First-principles data

* Ga1 In2 S6 Sc1 (space group Pm, #6), lattice fixed to that of ScGaBi₂S₆: PBEsol static dielectric constant κ 12.2
* BeZn3S4 (space group I-42m): PBEsol static dielectric constant κ 8.7